TiV₂C [Cmcm, orthorhombic] | r2SCAN | computed band gap: 0.00 eV